DFT results

TbNiGa2 (Cmcm)
functional: r2SCAN
wavelength of the reflectance dip: 400 nm
reflectance at the dip minimum: 43 %

YTi4Ir5 (P4/mmm)
functional: r2SCAN
wavelength of the reflectance dip: 560 nm
reflectance at the dip minimum: 48 %

F9 Li2 Rb3 Zn1 (P-3m1, #164)
functional: r2SCAN
wavelength of the reflectance dip: 670 nm
reflectance at the dip minimum: 1 %

Er1 Hg1 (Pm-3m, #221)
functional: r2SCAN
wavelength of the reflectance dip: 620 nm
reflectance at the dip minimum: 49 %